Calculated properties

tetragonal RuLaGe3 (100) surface (I4mm, tetragonal) by r2SCAN → surface energy 1.17 J/m²
monoclinic InLiSi2O6 (C2/c, monoclinic), face: (1 1 -1) by r²SCAN, with faces that a learned potential relaxed and DFT didn't → formation energy of a 5 nm particle, from slabs that a learned potential relaxed and DFT didn't -2.538 eV per atom
monoclinic Al31YSb16P16 (11-1) surface (C2, monoclinic) by r2SCAN → surface energy 0.77 J/m²
monoclinic GaCuOS (P21/c, monoclinic), element: Ag by HSE06 → mean binding energy of Ag in the voids -0.37 eV, swelling on filling with Ag 25.6 %, calculated band gap once filled with Ag 0.83 eV